| Formula | Symmetry | Theory | Remark | Enthalpy of formation [eV/atom] |
|---|---|---|---|---|
| ordered Ga₀.₄Al₀.₆Sb | R3m | TPSS | doubtful: it includes the strain energy of another functional's geometry | -0.13 |